Formula & System & Theory & Remark & In 1s BE shift (initial state only) vs. mean In BE of the defect-free film [eV] & Initial-state contribution to the In 1s binding energy shift, referenced to the same atom with no defect present [eV] \\
\hline
non-crystalline InGaZnO₄ & In atom (bonded to 5 O; to 6 O without the defect; 3.43 Å from the defect) (the lower in shift of 2 such) at interstitial H (charge -1; as a hydroxyl; nearest metals Zn at 2.4 Å, Zn at 2.4 Å, Zn at 2.4 Å, Zn at 2.9 Å and Zn at 3.0 Å) & DFT (r2SCAN) & not checked against measurements; a learned potential made the glass; metals trap two of the electrons, and in HSE06 such forms are almost never as stable as charge +1; includes a lasting rearrangement of the glass; without the cell's charged background, about 0.2 eV higher per unit of positive charge; with the core hole its sign may differ & 0.00 & 0.32 \\